First-principles data

We ran HSE06@PBE on In2SbI (P63mc, No. 186) and found that its calculated E_gap is 1.0 eV.